First-principles data

1. SiO2/Si(001) interface, Si dangling bond (backed by three Si, a model of the Pb1 centre) with Al in place of the Si (charge 0; 0.8 Å into the Si from the interface; nearest its centre are Al at 0.0 Å, Si at 2.4 Å and Si at 2.4 Å) in a stack: PBEsol on HSE06 geometries (remark: atoms' shifts narrowly missed their lab check; one small model of the interface) change in O 1s binding energy on introducing the defect (initial-state model, single atom, higher in value of 2 kinds of site 3.6 Å from the defect centre) 0.10 eV, defect-induced O 1s BE shift in the initial-state approximation (one atom, 3.7 Å from the defect center) 0.02 eV, defect-induced Si 2p XPS binding energy shift in the initial-state approximation, averaged over 2 atoms located 3.9 Å from the center of the defect 0.01 eV, initial-state Si 2p core-electron binding energy shift (ΔCEBE) induced by the defect on one atom lying 4.0 Å from its centre, the lower in value of 2 classes at that radius -0.04 eV, change in Si 2p binding energy on introducing the defect (initial-state model, single atom, higher in value of 2 kinds of site 4.0 Å from the defect centre) 0.03 eV, defect-induced Si 2p BE shift in the initial-state approximation (one atom, 4.1 Å from the defect center) -0.04 eV
2. HfO2/SiO2 gate stack on Si(110), interstitial H (charge -1; 3.7 Å into the amorphous HfO2 from the SiO2/HfO2 interface nearest the channel's lower face; nearest its centre are H at 0.0 Å, Hf at 2.0 Å and Hf at 2.2 Å) in a stack: PBEsol on HSE06 geometries (remark: atoms' shifts narrowly missed their lab check; one small model of the interface; includes a wider rearrangement of the stack) change in O 1s binding energy on introducing the defect (initial-state model, single atom, higher in value of 2 kinds of site 2.7 Å from the defect centre) -0.05 eV, defect-induced O 1s BE shift in the initial-state approximation (one atom, 2.9 Å from the defect center) 0.03 eV, defect-induced Hf 4f BE shift in the initial-state approximation (one atom, 3.0 Å from the defect center) -0.25 eV, defect-induced Hf 4f BE shift in the initial-state approximation (one atom, 3.1 Å from the defect center) -0.07 eV, defect-induced O 1s BE shift in the initial-state approximation (one atom, 3.2 Å from the defect center) -0.45 eV, defect-induced O 1s BE shift in the initial-state approximation (one atom, 3.3 Å from the defect center) -0.17 eV
3. TiN(001)/amorphous ZrO2/TiN(001) with an excess of 5.2 O atoms nm⁻², O vacancy (3.9 Å into the amorphous ZrO2 from the electrode's outer plane; nearest its centre are O at 0.6 Å, Zr at 1.9 Å and Zr at 2.1 Å) in a stack: PBEsol on r²SCAN geometries (remark: atoms' shifts narrowly missed their lab check; one small model of the interface; includes a wider rearrangement of the stack; atoms move off their sites; the defect has rebonded away from its first site) defect-induced O 1s BE shift in the initial-state approximation (one atom, 0.6 Å from the defect center) 0.29 eV, defect-induced Zr 3d BE shift in the initial-state approximation (one atom, 1.9 Å from the defect center) 0.42 eV, defect-induced Zr 3d BE shift in the initial-state approximation (one atom, 2.1 Å from the defect center) 0.10 eV, defect-induced Zr 3d BE shift in the initial-state approximation (one atom, 2.5 Å from the defect center) 0.18 eV, defect-induced O 1s BE shift in the initial-state approximation (one atom, 2.5 Å from the defect center) 0.19 eV, defect-induced O 1s BE shift in the initial-state approximation (one atom, 2.6 Å from the defect center) 0.11 eV
4. HfO2 on GaN(0001), O vacancy (charge +2; 2.5 Å into the amorphous HfO2 from the interface at the Ga face (0001) of GaN; nearest its centre are O at 2.1 Å, O at 2.1 Å and O at 2.3 Å) in a stack: PBEsol on HSE06 geometries (remark: atoms' shifts narrowly missed their lab check; one small model of the interface) defect-induced O 1s BE shift in the initial-state approximation (one atom, 3.4 Å from the defect center) 0.13 eV, defect-induced Hf 4f BE shift in the initial-state approximation (one atom, 3.4 Å from the defect center) 0.19 eV, defect-induced O 1s BE shift in the initial-state approximation (one atom, 3.7 Å from the defect center) 0.39 eV, defect-induced Ga 2p BE shift in the initial-state approximation (one atom, 3.7 Å from the defect center) 0.46 eV
5. Al2O3/Si(001) interface, O vacancy with added 2 H (charge +2; 1.0 Å into the amorphous Al2O3 from the interface; nearest its centre are H at 1.3 Å, O at 1.4 Å and O at 1.8 Å) in a stack: PBEsol on HSE06 geometries (remark: atoms' shifts narrowly missed their lab check; one small model of the interface; includes a wider rearrangement of the stack; the passivant doesn't stay bonded at the defect) defect-induced O 1s BE shift in the initial-state approximation (one atom, 1.4 Å from the defect center) 2.71 eV, defect-induced O 1s BE shift in the initial-state approximation (one atom, 1.8 Å from the defect center) 0.95 eV, defect-induced Al 2p BE shift in the initial-state approximation (one atom, 1.9 Å from the defect center) 0.88 eV, defect-induced Al 2p BE shift in the initial-state approximation (one atom, 2.5 Å from the defect center) 0.40 eV, defect-induced Si 2p BE shift in the initial-state approximation (one atom, 2.8 Å from the defect center) 0.59 eV, defect-induced O 1s BE shift in the initial-state approximation (one atom, 2.9 Å from the defect center) 1.36 eV
6. Al2O3 on the As-terminated GaAs(001) surface, As dangling bond (backed by two Ga and one As) (charge -1; 0.7 Å into the GaAs from the interface; nearest its centre are As at 0.0 Å, As at 2.5 Å and Ga at 2.5 Å) in a stack: PBEsol on HSE06 geometries (remark: atoms' shifts narrowly missed their lab check; one small model of the interface) defect-induced O 1s XPS binding energy shift in the initial-state approximation, averaged over 2 atoms located 3.6 Å from the center of the defect -0.49 eV, defect-induced As 3d BE shift in the initial-state approximation (one atom, 3.8 Å from the defect center) -0.20 eV, defect-induced As 3d BE shift in the initial-state approximation (one atom, 3.9 Å from the defect center) -0.20 eV, defect-induced Ga 2p XPS binding energy shift in the initial-state approximation, averaged over 2 atoms located 3.9 Å from the center of the defect -0.21 eV, defect-induced As 3d BE shift in the initial-state approximation (one atom, 4.0 Å from the defect center) -0.22 eV, defect-induced O 1s XPS binding energy shift in the initial-state approximation, averaged over 2 atoms located 4.0 Å from the center of the defect -0.22 eV
7. orthorhombic Hf0.5Zr0.5O2(100)/amorphous SiO2 stack, O vacancy with added N (charge +5; 1.0 Å into the amorphous SiO2 from the interface; nearest its centre are N at 0.0 Å, O at 1.2 Å and O at 1.3 Å) in a stack: PBEsol on HSE06 geometries (remark: atoms' shifts narrowly missed their lab check; one small model of the interface; the alloy is an ordered stand-in; includes a wider rearrangement of the stack; atoms move off their sites; the passivant doesn't stay bonded at the defect) defect-induced O 1s BE shift in the initial-state approximation (one atom, 3.4 Å from the defect center) 1.68 eV, defect-induced O 1s BE shift in the initial-state approximation (one atom, 3.5 Å from the defect center) 1.41 eV, defect-induced Si 2p BE shift in the initial-state approximation (one atom, 3.5 Å from the defect center) 0.85 eV, defect-induced O 1s BE shift in the initial-state approximation (one atom, 3.6 Å from the defect center) 1.41 eV
8. Al2O3 film on the GaN(0001) substrate, O vacancy with added 2 F (charge 0; 0.7 Å into the amorphous Al2O3 from the interface at the Ga face (0001) of GaN; nearest its centre are F at 0.9 Å, F at 1.4 Å and Ga at 1.8 Å) in a stack: PBEsol on HSE06 geometries (remark: atoms' shifts narrowly missed their lab check; one small model of the interface; the glass has partly ordered) defect-induced O 1s BE shift in the initial-state approximation (one atom, 2.9 Å from the defect center) -0.48 eV, defect-induced N 1s BE shift in the initial-state approximation (one atom, 2.9 Å from the defect center) -0.02 eV, defect-induced O 1s BE shift in the initial-state approximation (one atom, 3.0 Å from the defect center) 0.03 eV, defect-induced Ga 2p BE shift in the initial-state approximation (one atom, 3.1 Å from the defect center) -0.09 eV, defect-induced Al 2p BE shift in the initial-state approximation (one atom, 3.1 Å from the defect center) -0.17 eV, defect-induced N 1s BE shift in the initial-state approximation (one atom, 3.2 Å from the defect center) 0.02 eV
9. model 2 of the amorphous SiO2/amorphous InGaZnO4 heterostructure, Cu on Ga's site with added H (charge -1; 3.7 Å into the amorphous InGaZnO4 from the interface; nearest its centre are Cu at 1.0 Å, H at 1.0 Å and O at 1.9 Å) in a stack: PBEsol on HSE06 geometries (remark: atoms' shifts narrowly missed their lab check; one small model of the interface; includes a wider rearrangement of the stack; a lower structure may be missing) defect-induced O 1s BE shift in the initial-state approximation (one atom, 1.9 Å from the defect center) 0.39 eV, defect-induced O 1s BE shift in the initial-state approximation (one atom, 2.0 Å from the defect center) 0.71 eV, defect-induced O 1s BE shift in the initial-state approximation (one atom, 2.2 Å from the defect center) 0.38 eV, defect-induced Ga 2p BE shift in the initial-state approximation (one atom, 2.7 Å from the defect center) 0.19 eV, defect-induced O 1s BE shift in the initial-state approximation (one atom, 2.8 Å from the defect center) 0.27 eV, defect-induced Zn 2p BE shift in the initial-state approximation (one atom, 2.9 Å from the defect center) 0.11 eV
10. nitrided SiO2 on the 4H-SiC{0001} faces, O vacancy (charge +1; spin moment 1 μB; 5.4 Å into the amorphous SiO2 from the interface at the C face (000-1) of 4H-SiC; nearest its centre are Si at 2.4 Å, O at 2.4 Å and O at 2.4 Å) in a stack: PBEsol on HSE06 geometries (remark: atoms' shifts narrowly missed their lab check; one small model of the interface; the carrier is trapped on other atoms nearby) defect-induced O 1s BE shift in the initial-state approximation (one atom, 2.8 Å from the defect center) 0.44 eV, defect-induced O 1s BE shift in the initial-state approximation (one atom, 3.0 Å from the defect center) 1.05 eV, defect-induced Si 2p BE shift in the initial-state approximation (one atom, 3.5 Å from the defect center) 0.76 eV, defect-induced Si 2p BE shift in the initial-state approximation (one atom, 3.8 Å from the defect center) 0.36 eV, defect-induced O 1s XPS binding energy shift in the initial-state approximation, averaged over 2 atoms located 3.8 Å from the center of the defect 0.49 eV, initial-state Si 2p core-electron binding energy shift (ΔCEBE) induced by the defect on one atom lying 4.0 Å from its centre, the lower in value of 2 classes at that radius 0.23 eV